r²SCAN gives Ni2PrSi2 [I4/mmm, no. 139] (remark: 4f levels left out) a calculated energy band gap of 0.00 eV.
r²SCAN predicts that BeBCN3 [P6_3/m, no. 176] has a calculated energy band gap of 2.47 eV.
r2SCAN+rVV10 gives Ba2ZrTe2Se2 [I4/mmm] a calculated energy band gap of 0.24 eV.
HSE06 gives Ni2In-type cesium platinide a calculated energy band gap of 1.12 eV.
HSE06 predicts that PdBe3Te4 [P-4m2, no. 115] has a calculated energy band gap of 1.06 eV.
r²SCAN predicts that Sn3LaKSe5 [R3m, no. 160] has a calculated energy band gap of 1.23 eV.
HSEsol predicts that AlAs3Te6 [Pm, no. 6] has a calculated energy band gap of 0.48 eV.
PBEsol gives NiV4B4 [Immm, no. 71] a calculated energy band gap of 0.00 eV.
When Bi2O3 (phase not stated) is measured, the band gap is 2.8 eV (n-type). DD-RSH-CAM with spin-orbit coupling predicts that Bi2O3 [C2/c] has a calculated energy band gap of 3.50 eV.
r²SCAN predicts that Be2ScSbO6 [R-3] has a calculated energy band gap of 4.55 eV.
r²SCAN gives MoV7Nb3Zr [R3m, no. 160] a calculated energy band gap of 0.00 eV.
r²SCAN predicts that WAgO3 [Pm-3m, no. 221] has a calculated energy band gap of 0.00 eV.